Simulation summary

At the r²SCAN+rVV10 level, SrCaP2 (P-62m) (at 600 K) shows a frequency at which the normalised accumulated lattice thermal conductivity reaches 50% of 62 1/cm and a frequency at which the normalised accumulated lattice thermal conductivity reaches 90% of 163 1/cm. At the DFT (r2SCAN) level, Al₅C₃N (P6₃/mmc, no. 194) shows a thermal-expansion term (dE_g/dT)_TE at room temperature of -0.01 meV/K, a lattice expansion contribution to the zero-point renormalization of the band gap of 0.00 meV and an implicit (lattice dilation) shift of E_g at room temperature from its static-lattice value of -3 meV. At the DFT (r2SCAN) level, 4H-aluminium nitride shows a low-frequency dielectric constant of 8.1. Experiment gives AlN (4-layer polytype, P63mc) a static permittivity of 8.3 (crystalline ALD film on 4H-SiC, Al/N = 1.2 by XPS, MIS capacitor). At the DFT (r2SCAN) level, Ba2AuScO6 (Fm-3m) (at 600 K) shows an ω at 50% κ_ph accumulation (100 nm grains) of 81 1/cm and an ω at 90% κ_ph accumulation (100 nm grains) of 202 1/cm. According to DFT (r2SCAN), KCdB3O6 (C2/c) (remark: without LO-TO splitting) has a highest-frequency Γ mode without LO–TO splitting of 1541 1/cm. According to DFT (r2SCAN), GdScS₃ (Pnma, no. 62) has a u_rms(S) along a at 298 K of 0.088 angstrom, an RMS atomic displacement (S, b axis, 298 K) of 0.103 angstrom and an rms vibrational amplitude of sulfur in the c direction at 298 K of 0.096 angstrom. At the HSE06+SOC level, electron carriers in cubic perovskite AgZnF₃ shows a thermopower S with 1e+18 carriers/cm³ at 900 K of -535 μV/K, a thermopower S with 1e+19 carriers/cm³ at 900 K of -338 μV/K and a thermopower S with 1e+20 carriers/cm³ at 900 K of -156 μV/K. According to r²SCAN+U and HSE06, GaAlCrF₆ (C2, no. 5) (remark: signs depend on the cell's orientation) has a piezo coefficient d14 of 10.8 pC/N, a piezo coefficient d16 of 8.9 pC/N, a piezo coefficient d21 of 5.9 pC/N, a piezo coefficient d22 of 0.0 pC/N, a piezo coefficient d23 of 4.5 pC/N and a piezo coefficient d25 of 10.1 pC/N. According to r²SCAN+U and HSE06, NiTi₂O₅ (C2/c, no. 15) has a band center of the strongest IR absorption of 397 1/cm, an intensity of the strongest IR band of 1580 km/mol, a total intensity of the IR-active modes of 12020 km/mol and a highest LO frequency of the IR-active modes of 891 1/cm. According to DFT (r2SCAN), Ag₄GeP₁₀ (R3m, no. 160) has a formation enthalpy of -0.03 eV/atom. At the r²SCAN+U and HSE06 level, Ca₃MnN₃ (P6₃/m, no. 176) shows a band center of the strongest IR absorption of 709 1/cm, an intensity of the strongest IR band of 2582 km/mol, a total intensity of the IR-active modes of 6140 km/mol and a highest LO frequency of the IR-active modes of 795 1/cm. At the DFT (r2SCAN) level, magnesium metavanadate (MgV₂O₆) (C2/m, no. 12) shows a c_V(298 K) of 0.724 J/(g K).